First-principles data

| Compound | Symmetry | Case | measured | Functional | Result |
|---|---|---|---|---|---|
| Ba2GaO3 | P1 | - | - | r²SCAN | volumetric mass density 5.42 g/cm3; energy above the lowest-energy combination of other phases 75 meV atom⁻¹; atomization energy per atom 5.04 eV atom⁻¹ |
| In3YN4 | Pnma, orthorhombic | - | - | r²SCAN | volumetric mass density 6.21 g/cm3; atomization energy per atom 4.28 eV atom⁻¹ |
| scheelite-type MoPbO4 | - | - | density 6.8 g/cm³ (wulfenite, specific gravity) | r²SCAN | volumetric mass density 6.79 g/cm3; energy above the lowest-energy combination of other phases -87 meV atom⁻¹; atomization energy per atom 5.28 eV atom⁻¹ |
| VCuO2 | C2/m, monoclinic | - | - | r²SCAN+U | volumetric mass density 5.38 g/cm3 |
| Co7Ge | Im-3m, cubic | - | - | r²SCAN | volumetric mass density 8.92 g/cm3; atomization energy per atom 4.63 eV atom⁻¹; electronic DOS g(E_F) 0.776 per eV per atom |
| Li3WO5H | P-1, triclinic | - | - | r²SCAN | volumetric mass density 5.21 g/cm3; energy above the lowest-energy combination of other phases 20 meV atom⁻¹; atomization energy per atom 5.11 eV atom⁻¹ |
| AlLa3C | Pm-3m, cubic | - | - | SCAN | volumetric mass density 5.37 g/cm3; electronic DOS g(E_F) 0.63 per eV per atom |
| CoFeNb2 | P4/nmm, tetragonal | - | - | r²SCAN | volumetric mass density 8.46 g/cm3; energy above the lowest-energy combination of other phases 237 meV atom⁻¹; atomization energy per atom 5.44 eV atom⁻¹; electronic DOS g(E_F) 0.95 per eV per atom |
| HfPdBi2O6 | P21/c, monoclinic | - | - | r²SCAN+rVV10 | volumetric mass density 9.28 g/cm3; energy above the lowest-energy combination of other phases 52 meV atom⁻¹; atomization energy per atom 5.24 eV atom⁻¹ |
| CoTh4C3 | Pm-3m, cubic | - | - | r²SCAN | volumetric mass density 10.87 g/cm3; atomization energy per atom 6.67 eV atom⁻¹; electronic DOS g(E_F) 0.509 per eV per atom |
| Mo2SnO5 | P21/c, monoclinic | - | - | r²SCAN+rVV10 | volumetric mass density 6.28 g/cm3; energy above the lowest-energy combination of other phases 18 meV atom⁻¹; atomization energy per atom 5.68 eV atom⁻¹; electronic DOS g(E_F) 0.12 per eV per atom |
| WMn2CdO6 | R3, rhombohedral | - | - | r²SCAN+U+rVV10 | volumetric mass density 7.10 g/cm3; energy above the lowest-energy combination of other phases 26 meV atom⁻¹ |
| Cs3TeO3I | P3, trigonal | - | - | r²SCAN | volumetric mass density 3.80 g/cm3; energy above the lowest-energy combination of other phases 51 meV atom⁻¹; atomization energy per atom 3.37 eV atom⁻¹ |
| TiGa3O6 | P21/m, monoclinic | - | - | r²SCAN+U | volumetric mass density 5.38 g/cm3; energy above the lowest-energy combination of other phases 27 meV atom⁻¹ |
| NiCo2 | Cmcm, orthorhombic | - | - | r²SCAN | volumetric mass density 9.23 g/cm3; energy above the lowest-energy combination of other phases 15 meV atom⁻¹; atomization energy per atom 4.71 eV atom⁻¹; electronic DOS g(E_F) 0.67 per eV per atom |
| Be7Si2O11 | Pna21, orthorhombic | - | - | r²SCAN | volumetric mass density 3.02 g/cm3; energy above the lowest-energy combination of other phases 63 meV atom⁻¹; atomization energy per atom 6.27 eV atom⁻¹ |
| NiScTh | Ima2, orthorhombic | - | - | r²SCAN | volumetric mass density 8.65 g/cm3; energy above the lowest-energy combination of other phases 93 meV atom⁻¹; atomization energy per atom 5.09 eV atom⁻¹; electronic DOS g(E_F) 0.90 per eV per atom |
| In2MgGeO6 | R3, rhombohedral | - | - | r²SCAN+U | volumetric mass density 6.38 g/cm3 |
| Ca3Ti3Cu4 | Cmmm | - | - | r²SCAN | volumetric mass density 4.09 g/cm3; energy above the lowest-energy combination of other phases 56 meV atom⁻¹; atomization energy per atom 3.64 eV atom⁻¹; electronic DOS g(E_F) 0.72 per eV per atom |
| Fe2SeS2 | C2/c | - | - | r²SCAN+rVV10 | volumetric mass density 4.51 g/cm3; energy above the lowest-energy combination of other phases 85 meV atom⁻¹; atomization energy per atom 4.16 eV atom⁻¹; electronic DOS g(E_F) 0.31 per eV per atom |
| SnSb2O7 | P21/c, monoclinic | - | - | r²SCAN+rVV10 | volumetric mass density 6.79 g/cm3; energy above the lowest-energy combination of other phases 47 meV atom⁻¹; atomization energy per atom 4.48 eV atom⁻¹ |
| SnMoSe5 | P1 | - | - | r²SCAN+rVV10 | volumetric mass density 5.47 g/cm3; energy above the lowest-energy combination of other phases 61 meV atom⁻¹; atomization energy per atom 3.73 eV atom⁻¹ |
| ScSbS3 | Pnma, orthorhombic | - | - | r²SCAN+rVV10 | volumetric mass density 3.65 g/cm3; energy above the lowest-energy combination of other phases 44 meV atom⁻¹; atomization energy per atom 4.47 eV atom⁻¹ |
| Ni2Fe10O21Se2 | R32, rhombohedral | - | - | r²SCAN+U+rVV10 | volumetric mass density 5.10 g/cm3; energy above the lowest-energy combination of other phases 18 meV atom⁻¹ |
| ZnFe3 | Fm-3m, cubic | - | - | r²SCAN | volumetric mass density 7.96 g/cm3; energy above the lowest-energy combination of other phases 55 meV atom⁻¹; atomization energy per atom 3.82 eV atom⁻¹; electronic DOS g(E_F) 0.37 per eV per atom |
| AlNiLa3S7 | P63, hexagonal | - | - | r²SCAN | volumetric mass density 4.43 g/cm3; energy above the lowest-energy combination of other phases -16 meV atom⁻¹; atomization energy per atom 5.35 eV atom⁻¹ |
| Ir2Sb3O6 | P21/c | no spin | - | r²SCAN+rVV10 | volumetric mass density 10.07 g/cm3; atomization energy per atom 4.75 eV atom⁻¹; electronic DOS g(E_F) 0.14 per eV per atom |
| Re6Mo18Ti3Se32 | P1, triclinic | - | - | r²SCAN | volumetric mass density 7.29 g/cm3; energy above the lowest-energy combination of other phases 51 meV atom⁻¹; atomization energy per atom 4.75 eV atom⁻¹ |
| Fe17O24 | Pm, monoclinic | - | - | r²SCAN+U | volumetric mass density 4.94 g/cm3; energy above the lowest-energy combination of other phases 44 meV atom⁻¹; electronic DOS g(E_F) 0.08 per eV per atom |
| MgNi2Bi | Fm-3m | - | - | r²SCAN+rVV10 | volumetric mass density 9.46 g/cm3; energy above the lowest-energy combination of other phases 196 meV atom⁻¹; atomization energy per atom 3.51 eV atom⁻¹; electronic DOS g(E_F) 0.43 per eV per atom |
| Mo2Sb3P2 | Imm2 | - | - | r²SCAN+rVV10 | volumetric mass density 6.98 g/cm3; energy above the lowest-energy combination of other phases 134 meV atom⁻¹; atomization energy per atom 4.21 eV atom⁻¹; electronic DOS g(E_F) 0.55 per eV per atom |
| Sr2Ge2Si | Immm, orthorhombic | - | - | r²SCAN | volumetric mass density 4.08 g/cm3; energy above the lowest-energy combination of other phases 298 meV atom⁻¹; atomization energy per atom 3.49 eV atom⁻¹; electronic DOS g(E_F) 0.74 per eV per atom |